{"formula": "gas-phase dissociative ionization e⁻ + HfCl2(NMe2) → HfCl2 + NMe2⁺ (rearranged) + 2 e⁻", "xc": "B2GP-PLYP-D3(BJ)//ωB97X-D3(BJ)", "remark": "not checked against measurements; spin-contaminated", "0 K thermochemical limit for the reaction [eV]": 9.95}
{"formula": "gas-phase EI fragmentation pathway ZrF4(OH2) + e⁻ → [ZrF4]⁺ + H2O + 2e⁻", "xc": "CCSD(T)//ωB97X-D3(BJ)", "remark": "not checked against measurements", "0 K thermochemical limit for the reaction [eV]": 14.84}
{"formula": "the gas-phase ion-pair formation e⁻ + Hf(OMe)4(thf) → Hf(OMe)3(thf)⁺ + OCH3⁻ + e⁻", "case": "thf: tetrahydrofuran", "xc": "ωB97M-V//ωB97X-D3(BJ)", "remark": "not checked against measurements", "0 K thermochemical limit for the reaction [eV]": 7.50}
{"formula": "gas-phase dissociative electron attachment e⁻ + SiCl(OMe)3 → Si(OMe)3 + Cl⁻", "xc": "CCSD(T)//ωB97X-D3(BJ)", "remark": "not checked against measurements", "0 K thermochemical limit for the reaction [eV]": 1.66}
{"formula": "gas-phase ion-pair process e⁻ + Mn(SiH3)(CO)5 → Mn(CO)5⁺ + SiH3⁻ + e⁻", "xc": "B2GP-PLYP-D3(BJ)//ωB97X-D3(BJ)", "remark": "not checked against measurements; the double hybrid and the other functionals disagree", "0 K thermochemical limit for the reaction [eV]": 9.89}
{"formula": "gas-phase dissociative ionization e⁻ + Sc(NEtMe)2(OH) → Sc(NEtMe)(OH) + NEtMe⁺ (rearranged) + 2 e⁻", "xc": "B2GP-PLYP-D3(BJ)//ωB97X-D3(BJ)", "remark": "not checked against measurements", "0 K thermochemical limit for the reaction [eV]": 8.95}
{"formula": "gas-phase dissociative ionization e⁻ + CoCp(CO)(OH2) → Co(CO)(OH2) + Cp⁺ + 2 e⁻", "xc": "PBE0-D3(BJ)//ωB97X-D3(BJ)", "remark": "not checked against measurements; a ground state's spin is unsure", "0 K thermochemical limit for the reaction [eV]": 11.28}
{"formula": "gas-phase dissociative ionization e⁻ + PtCl2(cod) → PtCl2 + cod⁺ + 2 e⁻", "case": "cod: 1,5-cyclooctadiene", "xc": "B2GP-PLYP-D3(BJ)//ωB97X-D3(BJ)", "remark": "not checked against measurements", "0 K thermochemical limit for the reaction [eV]": 12.30}
{"formula": "the gas-phase dissociative electron attachment e⁻ + RhCl(CO)3 → RhCl(CO)2⁻ + CO", "xc": "CCSD(T)//ωB97X-D3(BJ)", "remark": "not checked against measurements", "0 K thermochemical limit for the reaction [eV]": -0.97}
{"formula": "gas-phase dissociative electron attachment e⁻ + InPhCl2 → InPhCl + Cl⁻", "xc": "CCSD(T)//ωB97X-D3(BJ)", "remark": "not checked against measurements", "0 K thermochemical limit for the reaction [eV]": 0.43}
{"formula": "gas-phase dissociative electron attachment e⁻ + ScCl3(SMe2) → ScCl2(SMe2)⁻ (as loosely held pieces) + Cl", "xc": "PBE0-D3(BJ)//ωB97X-D3(BJ)", "remark": "not checked against measurements; another form is lower in this method", "0 K thermochemical limit for the reaction [eV]": 4.85}
{"formula": "gas-phase dissociative electron attachment e⁻ + SeH(hmds) → Se(hmds) + H⁻", "case": "hmds: bis(trimethylsilyl)amido", "xc": "r2SCAN-D4//ωB97X-D3(BJ)", "remark": "not checked against measurements", "0 K thermochemical limit for the reaction [eV]": 2.05}
{"formula": "gas-phase dissociative electron attachment e⁻ + GeCl3(hfac) → GeCl3 + hfac⁻", "case": "hfac: hexafluoroacetylacetonato", "xc": "ωB97M-V//ωB97X-D3(BJ)", "remark": "not checked against measurements", "0 K thermochemical limit for the reaction [eV]": -1.04}
{"formula": "the gas-phase dissociative ionization e⁻ + LaCp2Br → LaCpBr⁺ + Cp + 2 e⁻", "xc": "ωB97M-V//ωB97X-D3(BJ)", "remark": "not checked against measurements", "0 K thermochemical limit for the reaction [eV]": 9.64}
{"formula": "gas-phase ion-pair formation e⁻ + MoCl5(hmds) → MoCl5⁻ + hmds⁺ (rearranged) + e⁻", "case": "hmds: bis(trimethylsilyl)amido", "xc": "PBE0-D3(BJ)//ωB97X-D3(BJ)", "remark": "not checked against measurements", "0 K thermochemical limit for the reaction [eV]": 2.91}
{"formula": "the gas-phase ion-pair formation e⁻ + ZrH(vinyl)3 → ZrH(vinyl)2⁺ + C2H3⁻ + e⁻", "xc": "CCSD(T)//ωB97X-D3(BJ)", "remark": "not checked against measurements", "0 K thermochemical limit for the reaction [eV]": 9.07}
{"formula": "gas-phase dissociative electron attachment e⁻ + BCl2(Me-amd) → BCl(Me-amd)⁻ + Cl", "case": "Me-amd: N,N'-dimethylacetamidinato", "xc": "CCSD(T)//ωB97X-D3(BJ)", "remark": "not checked against measurements", "0 K thermochemical limit for the reaction [eV]": 3.87}
{"formula": "gas-phase dissociative ionization e⁻ + Fe(C6H6)(C4H6) → Fe(C6H6) + 1,3-C4H6⁺ + 2 e⁻", "case": "ligand: butadiene", "xc": "r2SCAN-D4//ωB97X-D3(BJ)", "remark": "not checked against measurements; the double hybrid and the other functionals disagree", "0 K thermochemical limit for the reaction [eV]": 11.35}
{"formula": "the gas-phase dissociative electron attachment e⁻ + LaH(OEt)2 → La(OEt)2⁻ + H", "xc": "ωB97M-V//ωB97X-D3(BJ)", "remark": "not checked against measurements", "0 K thermochemical limit for the reaction [eV]": 2.26}
{"formula": "gas-phase dissociative ionization e⁻ + IrCp(vtms) → IrCp⁺ + SiMe3(vinyl) + 2 e⁻", "case": "vtms: vinyltrimethylsilane", "xc": "B2GP-PLYP-D3(BJ)//ωB97X-D3(BJ)", "remark": "not checked against measurements", "0 K thermochemical limit for the reaction [eV]": 10.10}
{"formula": "the gas-phase dissociative electron attachment e⁻ + Cr(OAc)3 → Cr(OAc)2 + OAc⁻", "xc": "r2SCAN-D4//ωB97X-D3(BJ)", "remark": "not checked against measurements", "0 K thermochemical limit for the reaction [eV]": 0.83}
{"formula": "gas-phase dissociative electron attachment e⁻ + WHEt5 → WHEt4 + C2H5⁻", "xc": "B2GP-PLYP-D3(BJ)//ωB97X-D3(BJ)", "remark": "not checked against measurements", "0 K thermochemical limit for the reaction [eV]": 1.98}
{"formula": "gas-phase dissociative ionization e⁻ + BMe3(OMe2) → BMe3⁺ + Me2O + 2 e⁻", "xc": "CCSD(T)//ωB97X-D3(BJ)", "remark": "not checked against measurements", "0 K thermochemical limit for the reaction [eV]": 10.19}
{"formula": "the gas-phase dissociative ionization e⁻ + CuCp(OH) → Cu(OH)⁺ + Cp + 2 e⁻", "xc": "CCSD(T)//ωB97X-D3(BJ)", "remark": "not checked against measurements", "0 K thermochemical limit for the reaction [eV]": 11.64}
{"formula": "gas-phase dissociative electron attachment e⁻ + SbH2(NHtBu) → SbH2⁻ + NHtBu", "xc": "B2GP-PLYP-D3(BJ)//ωB97X-D3(BJ)", "remark": "not checked against measurements", "0 K thermochemical limit for the reaction [eV]": 1.10}
{"formula": "gas-phase ion-pair formation e⁻ + AsMe2(OtBu) → AsMe(OtBu)⁺ + CH3⁻ + e⁻", "xc": "PBE0-D3(BJ)//ωB97X-D3(BJ)", "remark": "not checked against measurements", "0 K thermochemical limit for the reaction [eV]": 9.72}
{"formula": "gas-phase ion-pair formation e⁻ + PdMe2(PMe3) → PdMe2⁻ + PMe3⁺ + e⁻", "xc": "r2SCAN-D4//ωB97X-D3(BJ)", "remark": "not checked against measurements", "0 K thermochemical limit for the reaction [eV]": 8.38}
{"formula": "electron attachment to an isolated Fe(CO)4(PF3) molecule with dissociation into neutral Fe(CO)4 and the PF3⁻ anion", "xc": "PBE0-D3(BJ)//ωB97X-D3(BJ)", "remark": "not checked against measurements; the double hybrid and the other functionals disagree; a ground state's spin is unsure", "0 K thermochemical limit for the reaction [eV]": 1.75}
{"formula": "gas-phase dissociative ionization e⁻ + TiF3(NMe2) → TiF3 + NMe2⁺ (rearranged) + 2 e⁻", "xc": "B2GP-PLYP-D3(BJ)//ωB97X-D3(BJ)", "remark": "not checked against measurements", "0 K thermochemical limit for the reaction [eV]": 9.03}
{"formula": "gas-phase dissociative electron attachment e⁻ + Y(NH2)(OiPr)2 → Y(NH2)(OiPr)⁻ + OiPr", "xc": "r2SCAN-D4//ωB97X-D3(BJ)", "remark": "not checked against measurements", "0 K thermochemical limit for the reaction [eV]": 4.06}
{"formula": "the gas-phase ion-pair formation e⁻ + NiCl2(tmeda) → NiCl(tmeda)⁺ + Cl⁻ + e⁻", "case": "tmeda: tetramethylethylenediamine", "xc": "B2GP-PLYP-D3(BJ)//ωB97X-D3(BJ)", "remark": "not checked against measurements", "0 K thermochemical limit for the reaction [eV]": 6.16}
{"formula": "the gas-phase dissociative electron attachment e⁻ + WCl5(NMe3) → WCl4(NMe3) + Cl⁻", "xc": "r2SCAN-D4//ωB97X-D3(BJ)", "remark": "not checked against measurements", "0 K thermochemical limit for the reaction [eV]": -0.84}